We ran r2SCAN+rVV10 on rev-vdW-DF2 geometries on an ordered monolayer of the carboxylic acid C8H8O2 (R-COOH → RCOO* + H*, R = benzyl, H* on a surface anion) on clean GaN(10-10) surface (remark: this kind of calculation missed its lab check) and found that its packing density with the lowest energy per molecule (out of 2.43, 3.04 and 4.06) is 2.43 molecules/nm².

When an ordered monolayer of the carboxylic acid C7H6O2 (R-COOH → RCOO* + ½ H2, R = phenyl) on Ag(111) (clean surface) is calculated with BEEF-vdW on rev-vdW-DF2 geometries (remark: this kind of calculation missed its lab check), the packing density with the lowest energy per molecule (out of 3.47, 3.97 and 4.63) is 4.63 molecules/nm².

We ran rev-vdW-DF2 on an ordered monolayer of the thiol C11H25NS (R-SH → RS* + ½ H2, R = 11-aminoundecyl) on Al(111) (clean surface) (remark: this kind of calculation missed its lab check) and found that its packing density with the lowest energy per molecule (out of 3.63, 4.15 and 4.84) is 3.63 molecules/nm².

When an ordered monolayer of the thiol C4H10S (R-SH → RS* + ½ H2, R = butyl) on bare Ti(0001) is calculated with BEEF-vdW on rev-vdW-DF2 geometries (remark: this kind of calculation missed its lab check; r2SCAN+rVV10's magnetism here may be an artefact; at one density or more, without spin, though the layer may be magnetic), the packing density with the lowest energy per molecule (out of 3.85, 4.49 and 5.39) is 3.85 molecules/nm².

We ran BEEF-vdW on rev-vdW-DF2 geometries on an ordered monolayer of the thiol C18H38S (R-SH → RS* + ½ H2, R = octadecyl) on Nb(110) (clean surface) (remark: this kind of calculation missed its lab check) and found that its packing density with the lowest energy per molecule (out of 3.72, 4.34 and 5.21) is 4.34 molecules/nm².

We ran r2SCAN+rVV10 on rev-vdW-DF2 geometries on an ordered monolayer of the alcohol C18H38O (R-OH → RO* + H*, R = octadecyl, H* on a surface anion) on adsorbate-free α-Al2O3(1-102) (remark: this kind of calculation missed its lab check) and found that its packing density with the lowest energy per molecule (out of 2.74 and 4.11) is 4.11 molecules/nm².

We ran optB88-vdW on rev-vdW-DF2 geometries on an ordered monolayer of the amine C18H39N (R-NH2 → RNH2*, R = octadecyl) on bare rutile GeO2(110) (remark: this kind of calculation missed its lab check; sensitive to the slab's thickness; at one density or more, not every molecule is bonded to the surface) and found that its packing density with the lowest energy per molecule (out of 2.8, 3.74 and 4.2) is 2.80 molecules/nm².

When an ordered monolayer of the thiol C11H25NS (R-SH → RS* + ½ H2, R = 11-aminoundecyl) on Ta(110) (clean surface) is calculated with BEEF-vdW on rev-vdW-DF2 geometries (remark: this kind of calculation missed its lab check), the packing density with the lowest energy per molecule (out of 3.72, 4.35 and 5.21) is 4.35 molecules/nm².

We ran optB88-vdW on rev-vdW-DF2 geometries on an ordered monolayer of the sulfonic acid C12H26O3S (R-SO3H → RSO3* + H*, R = dodecyl, H* on a surface anion) on clean MgO(100) surface (remark: this kind of calculation missed its lab check) and found that its packing density with the lowest energy per molecule (out of 3.25, 3.79 and 4.55) is 4.55 molecules/nm².

When an ordered monolayer of the carboxylic acid C5H10O2 (R-COOH → RCOO* + ½ H2, R = butyl) on clean ZrN(100) surface is calculated with BEEF-vdW on rev-vdW-DF2 geometries (remark: this kind of calculation missed its lab check), the packing density with the lowest energy per molecule (out of 3.18, 3.82 and 4.77) is 3.82 molecules/nm².

When an ordered monolayer of the phosphonic acid C6H7O3P (R-PO(OH)2 → RPO3H* + ½ H2, R = phenyl) on clean Ta-terminated θ-TaN(0001) is calculated with optB88-vdW on rev-vdW-DF2 geometries (remark: this kind of calculation missed its lab check; at one density or more, a packing with broken molecules is lower, so the layer may not last; at one density or more, not every molecule is bonded to the surface; at one density or more, a ring has leant over, and binds through its carbons; at one density or more, a proton has passed between the heads, so the equation gives their average form; at one density or more, a packing that reacted further is lower, so the layer may not last), the packing density with the lowest energy per molecule (out of 3.36, 3.84 and 4.48) is 3.84 molecules/nm².

We ran rev-vdW-DF2 on an ordered monolayer of the carboxylic acid C9H18O2 (R-COOH → RCOO* + ½ H2, R = octyl) on Rh(111) (clean surface) (remark: this kind of calculation missed its lab check) and found that its packing density with the lowest energy per molecule (out of 4.02, 4.6 and 5.36) is 4.02 molecules/nm².